monoclinic ordered PdSn0.25Si0.75 [Pm]
functional: DFT-r2SCAN
optical absorption per unit volume of a small spherical particle in water between 400 and 700 nm: 14 μm²/μm³
optical absorption per unit volume of a small spherical particle in water between 700 and 1350 nm: 6.7 μm²/μm³

YRh2IrC [P4/mmm]
functional: DFT-r2SCAN
optical absorption per unit volume of a small spherical particle in water between 400 and 700 nm: 11 μm²/μm³
optical absorption per unit volume of a small spherical particle in water between 700 and 1350 nm: 3.7 μm²/μm³

hexagonal BaMgAg [P-62m]
functional: DFT-r2SCAN
optical absorption per unit volume of a small spherical particle in water between 400 and 700 nm: 35 μm²/μm³
optical absorption per unit volume of a small spherical particle in water between 700 and 1350 nm: 6.5 μm²/μm³

YNiPdIn [F-43m]
functional: DFT-r2SCAN
optical absorption per unit volume of a small spherical particle in water between 400 and 700 nm: 33 μm²/μm³
optical absorption per unit volume of a small spherical particle in water between 700 and 1350 nm: 5.9 μm²/μm³

hexagonal Hf4SnPN2 [P-6m2]
functional: DFT-r2SCAN
optical absorption per unit volume of a small spherical particle in water between 400 and 700 nm: 14 μm²/μm³
optical absorption per unit volume of a small spherical particle in water between 700 and 1350 nm: 5.2 μm²/μm³

cubic La2Rh6P [Fm-3m]
functional: DFT-r2SCAN
optical absorption per unit volume of a small spherical particle in water between 400 and 700 nm: 14 μm²/μm³
optical absorption per unit volume of a small spherical particle in water between 700 and 1350 nm: 5.9 μm²/μm³

orthorhombic Y2Pd4In3 [Cmce]
functional: DFT-r2SCAN
optical absorption per unit volume of a small spherical particle in water between 400 and 700 nm: 24 μm²/μm³
optical absorption per unit volume of a small spherical particle in water between 700 and 1350 nm: 5.4 μm²/μm³

orthorhombic Zr3B4 [Immm]
functional: DFT-r2SCAN
optical absorption per unit volume of a small spherical particle in water between 400 and 700 nm: 13 μm²/μm³
optical absorption per unit volume of a small spherical particle in water between 700 and 1350 nm: 6.8 μm²/μm³

orthorhombic La3ScSb2 [Immm]
functional: r2SCAN+rVV10
optical absorption per unit volume of a small spherical particle in water between 400 and 700 nm: 17 μm²/μm³
optical absorption per unit volume of a small spherical particle in water between 700 and 1350 nm: 8.5 μm²/μm³

tetragonal InSb3 [P4/nmm]
functional: r2SCAN+rVV10
optical absorption per unit volume of a small spherical particle in water between 400 and 700 nm: 8.5 μm²/μm³
optical absorption per unit volume of a small spherical particle in water between 700 and 1350 nm: 3.0 μm²/μm³

rhombohedral Mn2RuN [R3m]
functional: DFT-r2SCAN
optical absorption per unit volume of a small spherical particle in water between 400 and 700 nm: 11 μm²/μm³
optical absorption per unit volume of a small spherical particle in water between 700 and 1350 nm: 4.2 μm²/μm³

hexagonal ThGaAl [P-6m2]
functional: DFT-r2SCAN
optical absorption per unit volume of a small spherical particle in water between 400 and 700 nm: 13 μm²/μm³
optical absorption per unit volume of a small spherical particle in water between 700 and 1350 nm: 3.8 μm²/μm³

tetragonal MgCo2Al3 [P4/mmm]
functional: DFT-r2SCAN
optical absorption per unit volume of a small spherical particle in water between 400 and 700 nm: 15 μm²/μm³
optical absorption per unit volume of a small spherical particle in water between 700 and 1350 nm: 5.8 μm²/μm³

rhombohedral LaPd4Ga2Al [R-3m]
functional: DFT-r2SCAN
optical absorption per unit volume of a small spherical particle in water between 400 and 700 nm: 31 μm²/μm³
optical absorption per unit volume of a small spherical particle in water between 700 and 1350 nm: 3.6 μm²/μm³

orthorhombic Cu3Ge [Imm2]
functional: DFT-r2SCAN
optical absorption per unit volume of a small spherical particle in water between 400 and 700 nm: 16 μm²/μm³
optical absorption per unit volume of a small spherical particle in water between 700 and 1350 nm: 3.5 μm²/μm³

hexagonal SrCaGa2Si2 [P63/mmc]
functional: DFT-r2SCAN
optical absorption per unit volume of a small spherical particle in water between 400 and 700 nm: 14 μm²/μm³
optical absorption per unit volume of a small spherical particle in water between 700 and 1350 nm: 7.0 μm²/μm³

rhombohedral Zr3N2 [R-3c]
functional: DFT-r2SCAN
optical absorption per unit volume of a small spherical particle in water between 400 and 700 nm: 18 μm²/μm³
optical absorption per unit volume of a small spherical particle in water between 700 and 1350 nm: 7.0 μm²/μm³

hexagonal Sc4SiN2S [P-6m2]
functional: DFT-r2SCAN
optical absorption per unit volume of a small spherical particle in water between 400 and 700 nm: 23 μm²/μm³
optical absorption per unit volume of a small spherical particle in water between 700 and 1350 nm: 5.3 μm²/μm³

monoclinic YMg11Pd [C2/m]
functional: DFT-r2SCAN
optical absorption per unit volume of a small spherical particle in water between 400 and 700 nm: 13 μm²/μm³
optical absorption per unit volume of a small spherical particle in water between 700 and 1350 nm: 3.7 μm²/μm³

tetragonal PdCuZnAl [P4mm]
functional: DFT-r2SCAN
optical absorption per unit volume of a small spherical particle in water between 400 and 700 nm: 27 μm²/μm³
optical absorption per unit volume of a small spherical particle in water between 700 and 1350 nm: 2.7 μm²/μm³

monoclinic Sr2FeMoO6 [C2/m]
functional: r2SCAN+U
optical absorption per unit volume of a small spherical particle in water between 400 and 700 nm: 1.8 μm²/μm³
optical absorption per unit volume of a small spherical particle in water between 700 and 1350 nm: 8.6 μm²/μm³

rhombohedral Y8SiP3Se4 [R-3m]
functional: DFT-r2SCAN
optical absorption per unit volume of a small spherical particle in water between 400 and 700 nm: 12 μm²/μm³
optical absorption per unit volume of a small spherical particle in water between 700 and 1350 nm: 17 μm²/μm³

orthorhombic LaZn7Al5 [Imm2]
functional: DFT-r2SCAN
optical absorption per unit volume of a small spherical particle in water between 400 and 700 nm: 8.2 μm²/μm³
optical absorption per unit volume of a small spherical particle in water between 700 and 1350 nm: 2.3 μm²/μm³

orthorhombic Ca2Co2Rh2IrB4 [Fmmm]
functional: DFT-r2SCAN
optical absorption per unit volume of a small spherical particle in water between 400 and 700 nm: 18 μm²/μm³
optical absorption per unit volume of a small spherical particle in water between 700 and 1350 nm: 5.4 μm²/μm³

tetragonal MgPt6Bi [P4/mmm]
functional: DFT-r2SCAN
optical absorption per unit volume of a small spherical particle in water between 400 and 700 nm: 9.2 μm²/μm³
optical absorption per unit volume of a small spherical particle in water between 700 and 1350 nm: 2.8 μm²/μm³

ZrCuGe [Pnma]
functional: DFT-r2SCAN
optical absorption per unit volume of a small spherical particle in water between 400 and 700 nm: 13 μm²/μm³
optical absorption per unit volume of a small spherical particle in water between 700 and 1350 nm: 5.5 μm²/μm³

tetragonal ScRh6Ir [P4/mmm]
functional: DFT-r2SCAN
optical absorption per unit volume of a small spherical particle in water between 400 and 700 nm: 9.3 μm²/μm³
optical absorption per unit volume of a small spherical particle in water between 700 and 1350 nm: 2.3 μm²/μm³

hexagonal Y3Mg3CuGa2 [P-62m]
functional: DFT-r2SCAN
optical absorption per unit volume of a small spherical particle in water between 400 and 700 nm: 20 μm²/μm³
optical absorption per unit volume of a small spherical particle in water between 700 and 1350 nm: 5.4 μm²/μm³

orthorhombic AuSn4Sb [Cmcm]
functional: DFT-r2SCAN
optical absorption per unit volume of a small spherical particle in water between 400 and 700 nm: 8.2 μm²/μm³
optical absorption per unit volume of a small spherical particle in water between 700 and 1350 nm: 1.8 μm²/μm³

orthorhombic NbRh2Au [Pmmn]
functional: DFT-r2SCAN
optical absorption per unit volume of a small spherical particle in water between 400 and 700 nm: 8.0 μm²/μm³
optical absorption per unit volume of a small spherical particle in water between 700 and 1350 nm: 3.5 μm²/μm³

hexagonal AgZn15 [P-6m2]
functional: DFT-r2SCAN
optical absorption per unit volume of a small spherical particle in water between 400 and 700 nm: 4.8 μm²/μm³
optical absorption per unit volume of a small spherical particle in water between 700 and 1350 nm: 2.8 μm²/μm³

V2FeNi9 [P4/mmm]
functional: DFT-r2SCAN
optical absorption per unit volume of a small spherical particle in water between 400 and 700 nm: 8.3 μm²/μm³
optical absorption per unit volume of a small spherical particle in water between 700 and 1350 nm: 2.3 μm²/μm³